First-principles data

LDA run on Rb3NiO2 (P42/mnm), spins alternating (001) planes (remark: doubtful: it includes the strain energy of another functional's geometry) finished: total energy relative to the FM-initialised calculation = -2.60 meV per Ni atom